| Formula | Space group | Functional | Result |
|---|---|---|---|
| D03 Cu3Al | - | r2SCAN | reflectance (450 nm) 35 %; reflectance (550 nm) 89 %; reflectance (633 nm) 95 %; reflectance (650 nm) 95 % |
| YTaO2(TeO3)2 | Cmce | r2SCAN | mean electron effective mass 1.50 electron masses |
| Ba2OF2 | P42/mcm | r2SCAN | computed least direct gap 2.84 eV |
| potassium lithium strontium chloride KLiSrCl4 | P21/m | r²SCAN+rVV10 shifted to the HSE06 gap | onset of direct absorption at 1 per μm 6.71 eV; computed onset above band gap 0.26 eV; onset of direct absorption at 10 per μm 7.45 eV; direct absorption at 589 nm 0.00 per μm; efficiency of an ideal solar cell 0.5 μm thick by direct absorption 0.0 % |
| Zr3SnC | Cmcm | r2SCAN | mean Bader charge (Zr) 1.31 e; mean Bader charge (Sn) -1.67 e; mean Bader charge (C) -2.27 e |
| mercury chromium iridium oxide HgCrIrO6 | C2 | r2SCAN | sizes of spin moments (with spin-orbit coupling, Cr) 1.66 μB; sizes of spin moments (with spin-orbit coupling, Ir) 0.72 μB |
| calcium tin ruthenium oxide Ca2SnRuO6 | P21/c | r2SCAN | elastic constant (C44) 84.2 GPa; elastic constant (C55) 62.0 GPa; elastic constant (C66) 94.4 GPa; elastic constant (C15) -5.5 GPa; elastic constant (C25) -3.3 GPa; elastic constant (C35) 14.7 GPa |
| Ruddlesden-Popper Sr2CoO4 | - | r2SCAN | mean spins with what they induce (Co) 2.3 μB |
| CaLaMg2 | P4/mmm | r2SCAN | plasma frequency 3.43 eV; rms Fermi velocity 3.87 ×10⁵ m/s; resistivity times mean free path 17.7 ×10⁻¹⁶ Ω m²; lowest plasma frequency 2.99 eV; highest plasma frequency 3.64 eV; resistivity times mean free path along best axis 15.9 ×10⁻¹⁶ Ω m² |
| Bi5Sb2O12 | C2/m | r2SCAN | permittivity at 633 nm (ε1) 4.3; permittivity at 633 nm (ε2) 1.8 |
| barium copper thorium telluride Ba2Cu2ThTe5 | C2/m | r²SCAN+rVV10 | field gradient Vzz (Ba) 4.87 ×10²¹ V/m²; field gradient's asymmetry (Ba) 0.17; quadrupole coupling size (Ba) 27.8 MHz; highest NQR line (Ba) 14.0 MHz; field gradient Vzz (Cu) 1.02 ×10²¹ V/m²; field gradient's asymmetry (Cu) 0.40 |
| TlMnHfS3 | Cmcm | r2SCAN | formation energy -1.21 eV per atom |